Simulation summary

## uncovered (110) face of tantalum, Si atom (in ClSi; bonded to Cl, and to 4 Ta of the surface) of reacted SiCl4 (split into ClSi (on Ta) and 3 × Cl (on Ta)), at a coverage of 0.81/nm²
r²SCAN on r²SCAN+rVV10 geometries results
remark: other products may be lower
net Bader charge of the silicon atom in the ground state: 0.10 e
Bader charge on Si in the core-hole state, including the charge of the hole: -0.41 e
adsorbate Bader electron gain in the core-hole state (overstates charge transfer): 1.28

## monoclinic (P21/c) HfO2 with C on 1.56% of the anion sites and compensating vacancies on 1.56% of the O sites, stress-free, Hf32CO62 cell
r²SCAN+rVV10 results
monoclinic cell angle: 99.5 degrees
volume per cation: 34.43 Å^3

## decomposition of surface-bound Ir(CH$_2$CHCH$_2$)(CO)$_3$ to surface-bound Ir(CH$_2$CHCH)(CO)$_3$ and H on Ir(211) already carrying 5.5 H adatoms per nm², in-plane cell area 1.82 nm²
rev-vdW-DF2 results
remark: this method missed its lab check on clean surfaces' barriers; it binds differently on the clean surface
transition-state energy relative to that on the clean surface, both referenced to the gas phase: 0.69 eV

## amorphous In-Zn mixed oxide with a molar In-to-Zn ratio of 1:2, O atom (neighbours Zn at 2.02 Å (which has 4 O), Zn at 2.02 Å (4 O), Zn at 2.05 Å (4 O), In at 2.15 Å (5 O); 1.66 Å from the defect) at an O vacancy (charge +2; the missing O was bonded to 1 In and 3 Zn; nearest metals Zn at 1.8 Å, In at 2.5 Å, Zn at 2.5 Å, Zn at 2.6 Å and In at 3.3 Å)
r2SCAN meta-GGA results
remark: not checked against measurements; a learned potential made the glass; includes a lasting rearrangement of the glass; without the cell's charged background, about 0.2 eV higher per unit of positive charge; with the core hole its sign may differ
O 1s binding energy shift in the initial-state approximation, relative to the O mean in the pristine film: 0.68 eV
change in the atom's initial-state O 1s binding energy on introducing the defect: 0.81 eV

## dimerized Si(100) (2×1) fully covered by OH/H pairs, one per dimer, with the OH groups in line along one side of the row, C atom (bonded to 2 H, N and C; one of 4 alike) of intact adsorbed Hf(NEtMe)4, at a coverage of 0.42/nm²
PBEsol ΔSCF on r²SCAN+rVV10 geometries results
remark: not checked against measurements; the surface is metastable, as it has a lower form; at best metastable, as a reacted form is lower
shift in C 1s core binding energy relative to carbon attached to 2 H, N and another C in Hf(NMeEt)4 gas: -0.75 eV

## Mo3Al (Pm-3n), Au on Mo's site
r2SCAN meta-GGA results
Bader charge on Au: -1.60 e
local magnetic moment on Au: 0 Bohr magnetons
V$_{rel}$: 3.5 Å^3
d$_{min}$(Au-Mo): 2.61 angstrom
d$_{min}$(Au-Al): 2.75 angstrom

## 2H-MoSe2 (P63/mmc), interstitial Co, with the pure elements as reservoirs
rev-vdW-DF2 with HSE06 band edges results
remark: a lower state may be missing; not checked against measurements
defect formation energy with E$_F$ halfway between the VBM and CBM: 1.73 eV
stable charge state q at midgap E$_F$: 0.00 e

## am-In$_2$O$_3$, O atom (neighbours In at 2.05 Å (which has 6 O), In at 2.05 Å (5 O), In at 2.15 Å (6 O)), melt-quench model no. 6, without defects, 1 eV smearing, energy calibration from the experimental ZnO peak position
LAK with a full core hole on r²SCAN geometries results
remark: such values missed their lab check; a learned potential made the glass
O K-edge absorption threshold (taken at a cross-section of 0.25 Mb): 531.09 eV
centroid energy of the O K-edge absorption spectrum between 528 and 548 eV: 538.23 eV
photon energy of the 1st of 3 absorption maxima at the oxygen K edge: 533.3 eV
O K-edge absorption peak energy (2nd of 3 peaks): 537.5 eV
hν at O K-edge XAS peak 3 of 3: 542.6 eV